Computed values

crystal, space group, system, theory, remark, me* [m_e]
Cd4MgZnS6, P1, -, PBEsol, -, 0.15
ZrSSe, P2/m, "free-standing 2D crystal, number of layers: 3", r²SCAN+D3(BJ), -, 0.43
HfTiZrS3Se3, R3, -, GLLB-SC, -, 0.67
CdZn2S2Te, P3m1, -, SG4, doubtful: the gap is so narrow that the bands may be inverted, 0.09
Hg4SrZn3O8, R-3m, -, r2SCAN, -, 0.39
NaAuPbSe2, P2/c, -, r2SCAN, -, 0.32
BiSbSe3, Pmn21, -, HSE06+D3(BJ), -, 0.32
AuTlBr4, C2/m, -, SG4, -, 0.65
BrCl, Cmcm, -, TASK, -, 1.82
RbNbCl6, R-3, -, HSE06, doubtful, 1.91
ordered HfS0.5Se1.5, Pmn21, "free-standing 2D crystal, number of layers: 3", optB88-vdW, -, 0.36
SnPt2Se6, P-31m, "free-standing 2D crystal, 1-layer-thick film", mBEEF, -, 0.74
In2AlGa3As4Sb2, P1, -, r2SCAN, -, 0.04
orthorhombic SiP2, Pnma, "free-standing 2D crystal, 1-layer-thick film", LDA, -, 0.26
YNbO4, P2/c, -, r2SCAN, -, 1.93
MgPbBr4, P2/m, "free-standing 2D crystal, number of layers: 2", rVV10, -, 0.37
Cu2SiS3, Cmc21, -, PBEsol, -, 0.54
Sr2GeO4, I4/mmm, -, rSCAN, -, 0.41
Sc2Sb2SeS5, Pm, -, rVV10, -, 0.77
Be3ZnTeS3, R3m, -, PBEsol, -, 0.35
InCrO3, R-3, -, HISS, -, 0.39
Rb6Tl3AsP2, C2, -, r2SCAN, doubtful, 0.87
MgCuInTe3, Cm, -, MS0, -, 0.11
CdZn4Se2Te3, Cm, -, optB88-vdW, -, 0.07